Simulation summary

With HSE06, we obtain for interstitial H in amorphous In-Ga-Zn-O with an In:Ga:Zn atomic ratio of 2:1:3 (remark: a learned potential made the glass; the activation energy is too high, to judge by measurements) a standard deviation over samples of the long-range migration barrier from the deepest site (charge +1) of 0.14 eV.